DFT results

r2SCAN+rVV10//rev-vdW-DF2 run on reaction Zr(C2H5)CpCl2* + H* → ZrCpCl2* + C2H6* on Al-terminated D023-ZrAl3(110) (remark: the same calculation in rev-vdW-DF2 missed its lab check; a bond is so stretched that an adsorbate may be little more than its pieces; the barrier may be far too high, as the path may not begin at the reactant's lowest pose; the path may not begin at the reactant's pose) finished: activation barrier from reactants adsorbed at infinite separation = 0.77 eV
RPBE//rev-vdW-DF2 run on surface reaction CH2CCH(CH2)O* + O* ⟶ CH2CH(O)CCH* + OH* on the Ir(100) slab finished: activation barrier from reactants adsorbed at infinite separation = 0.89 eV
RPBE//rev-vdW-DF2 run on the reaction Rh(hfac)(CO)2* + H* → Rh(CO)2* + Hhfac* on Rh(211), Hhfac: hexafluoroacetylacetone (enol), hfac: hexafluoroacetylacetonate (remark: only an estimate, as no saddle converged) finished: activation barrier from reactants adsorbed at infinite separation = 0.94 eV
r2SCAN+rVV10//rev-vdW-DF2 run on Langmuir–Hinshelwood step MoOCl3* + Al* → MoOCl2* + AlCl* on the (110) surface of Mo precovered with 14.3 Al per nm², 1.12 nm² cell (remark: the same calculation in rev-vdW-DF2 missed its lab check on clean surfaces' barriers; it may split as it lands) finished: activation barrier from reactants adsorbed at infinite separation = 0.82 eV